Computed values

## SnCSi6 [R3m], (11-20) surface, 11.3 Å film
DFT-PBE results
mean distance to the nearest neighbour: 2.142 Å
distance between the film's outermost nuclei: 9.579 Å
shortest distance between two atoms: 1.916 Å

## Heusler MnRh2Ge (110) surface, 8.5 Å thick film
DFT-PBEsol results
mean distance to the nearest neighbour: 2.532 Å
distance between the film's outermost nuclei: 6.632 Å
shortest distance between two atoms: 2.470 Å

## Al2AsSb (11-20) surface [R3m], 4.2 Å thick film
DFT (r2SCAN) results
mean distance to the nearest neighbour: 2.453 Å
distance between the film's outermost nuclei: 2.895 Å
shortest distance between two atoms: 2.388 Å

## RuNiGe2 (010) surface [Pmn21], 5.6 Å thick film
DFT (r2SCAN) results
mean distance to the nearest neighbour: 2.392 Å
distance between the film's outermost nuclei: 4.548 Å
shortest distance between two atoms: 2.388 Å

## NbSSe [P-3m1], freestanding sheet, layer number N = 1
PBE+D3(BJ) results
mean distance to the nearest neighbour: 2.510 Å
height between the outermost atoms: 3.241 Å
lattice constant a: 3.371 Å

## NiCu2 (111) surface [Fm-3m], 6.3 Å thick film
DFT-PBE results
mean distance to the nearest neighbour: 2.335 Å
distance between the film's outermost nuclei: 3.819 Å
shortest distance between two atoms: 2.314 Å

## WRuO4 (100) surface [Cmmm], 10.1 Å thick film
DFT-PBEsol results
mean distance to the nearest neighbour: 1.921 Å
distance between the film's outermost nuclei: 9.762 Å
shortest distance between two atoms: 1.801 Å

## Fe2PBr [P4mm], freestanding sheet, 2-layer slab
rev-vdW-DF2 results
mean distance to the nearest neighbour: 2.349 Å
height between the outermost atoms: 9.149 Å
mean spacing of the layers: 5.813 Å

## SnGe3Se2Te2 (010) surface [Cm], 4.1 Å thick film
DFT-PBEsol results
mean distance to the nearest neighbour: 2.635 Å
distance between the film's outermost nuclei: 2.288 Å
shortest distance between two atoms: 2.538 Å

## CoFe (010) surface [Cmmm], 8.0 Å thick film
DFT-PBEsol results
mean distance to the nearest neighbour: 2.386 Å
distance between the film's outermost nuclei: 6.120 Å
shortest distance between two atoms: 2.350 Å

## Ge4SSe3 [Pmc21], freestanding sheet, 2-layer slab
rev-vdW-DF2 results
mean distance to the nearest neighbour: 2.521 Å
height between the outermost atoms: 8.125 Å
mean spacing of the layers: 5.466 Å

## CoAg2Sn2 (11-20) surface [P-6m2], 6.6 Å thick film
DFT-PBEsol results
mean distance to the nearest neighbour: 2.625 Å
distance between the film's outermost nuclei: 4.577 Å
shortest distance between two atoms: 2.492 Å

## hafnium titanate (001) surface [C2/m], 7.2 Å thick film
DFT-PBEsol results
mean distance to the nearest neighbour: 1.915 Å
distance between the film's outermost nuclei: 5.830 Å
shortest distance between two atoms: 1.795 Å

## hcp gold (10-10) surface, 5.0 Å thick film
DFT-PBE results
mean distance to the nearest neighbour: 2.849 Å
distance between the film's outermost nuclei: 2.656 Å
shortest distance between two atoms: 2.849 Å

## In3Ga2 (100) surface [I4/mmm], 3.4 Å thick film
DFT-PBE results
mean distance to the nearest neighbour: 3.047 Å
distance between the film's outermost nuclei: 3.020 Å
shortest distance between two atoms: 2.961 Å

## HfTaO4 (101) surface [P4/mmm], 5.8 Å thick film
DFT-PBEsol results
mean distance to the nearest neighbour: 2.105 Å
distance between the film's outermost nuclei: 4.401 Å
shortest distance between two atoms: 2.044 Å

## LiNiOS (11-20) surface [R3m], 9.1 Å thick film
DFT-PBEsol results
mean distance to the nearest neighbour: 1.963 Å
distance between the film's outermost nuclei: 7.607 Å
shortest distance between two atoms: 1.828 Å

## TaMoC2 (11-20) surface [P-6m2], 5.9 Å thick film
DFT (LDA) results
mean distance to the nearest neighbour: 2.066 Å
distance between the film's outermost nuclei: 4.305 Å
shortest distance between two atoms: 1.984 Å

## MoSiC2 (11-20) surface [R3m], 4.7 Å thick film
DFT-PBE results
mean distance to the nearest neighbour: 1.880 Å
distance between the film's outermost nuclei: 3.309 Å
shortest distance between two atoms: 1.822 Å

## TaGeSi (0001) surface [P3212], 8.9 Å thick film
DFT-PBEsol results
mean distance to the nearest neighbour: 2.594 Å
distance between the film's outermost nuclei: 7.048 Å
shortest distance between two atoms: 2.524 Å

## orthorhombic nickel germanide (001) surface, 8.6 Å thick film
DFT-PBEsol results
mean distance to the nearest neighbour: 2.334 Å
distance between the film's outermost nuclei: 7.495 Å
shortest distance between two atoms: 2.323 Å

## karrooite (magnesium dititanate) [Cmcm], (001)-oriented surface, 5.1 Å thick film
DFT-PBE results
mean distance to the nearest neighbour: 1.823 Å
distance between the film's outermost nuclei: 4.138 Å
shortest distance between two atoms: 1.686 Å

## nickel subsulfide (0001) surface [R32], 11.7 Å thick film
DFT-PBEsol results
mean distance to the nearest neighbour: 2.196 Å
distance between the film's outermost nuclei: 10.60 Å
shortest distance between two atoms: 2.150 Å

## WSeTe [P-3m1], freestanding sheet, 3-layer slab
r2SCAN+D3(BJ) results
mean distance to the nearest neighbour: 2.602 Å
height between the outermost atoms: 16.94 Å
mean spacing of the layers: 6.696 Å